Computed values

compound & case & functional & remark & thermochemical threshold energy at 0 K [eV] \\
\hline
gas-phase dissociative ionization e⁻ + Zn(OH)(acac) → Zn(acac)⁺ + OH + 2 e⁻ & acac: acetylacetonato & B2GP-PLYP-D3(BJ)//ωB97X-D3(BJ) & not checked against measurements & 10.98 \\
gas-phase ion-pair formation e⁻ + HfMeCl → HfMe⁺ + Cl⁻ + e⁻ & - & CCSD(T)//ωB97X-D3(BJ) & not checked against measurements; spin-contaminated & 8.08 \\
electron-attachment-induced cleavage of vapor-phase FeCl(CO)4 into neutral Fe(CO)4 and the atomic chlorine anion & - & B2GP-PLYP-D3(BJ)//ωB97X-D3(BJ) & not checked against measurements; a ground state's spin is unsure; spin-contaminated & -0.36 \\
gas-phase dissociative electron attachment e⁻ + Ga(NHMe)3 → Ga(NHMe)2⁻ + NHMe & - & r2SCAN-D4//ωB97X-D3(BJ) & not checked against measurements & 1.71 \\
gas-phase dissociative electron attachment e⁻ + GeMe(OMe) → GeMe⁻ + OCH3 & - & ωB97M-V//ωB97X-D3(BJ) & not checked against measurements & 3.10 \\
the gas-phase dissociative ionization e⁻ + FeCp(NH2) → Fe(NH2) + Cp⁺ + 2 e⁻ & - & B2GP-PLYP-D3(BJ)//ωB97X-D3(BJ) & not checked against measurements; a ground state's spin is unsure & 11.89 \\
dissociative electron capture by gaseous GeF2(NH2) to form the GeF2⁻ anion and neutral NH2 & - & PBE0-D3(BJ)//ωB97X-D3(BJ) & not checked against measurements & 0.59 \\
gas-phase ion-pair formation e⁻ + GeMe3(OCH2CF3) → GeMe3⁺ + OCH2CF3⁻ + e⁻ & - & r2SCAN-D4//ωB97X-D3(BJ) & not checked against measurements & 7.93 \\